Within r2SCAN+rVV10, an inhibitor layer of bis(dimethylamino)dimethylsilane (bound by SiMe2(NMe2)2 → SiC4H12N* + C2H6N*) on bare c-TaN(100) (distorted) (1.54 nm² surface unit cell) (remark: this method missed its lab check on layers' densities and losses; its electronic state is in doubt) is found to have a differential reaction energy per molecule between coverages of 0 and 0.6 nm⁻² of -2.71 eV.
Within rev-vdW-DF2//r2SCAN+rVV10, an inhibitor layer of butanethiol (bound by BuSH → C4H9S* + ½ H2) on bare Ir(111) surface (1.59 nm² surface unit cell) (remark: r2SCAN+rVV10 missed its lab check on layers' densities and losses) is found to have a differential reaction energy per molecule between coverages of 0 and 0.6 nm⁻² of -2.02 eV.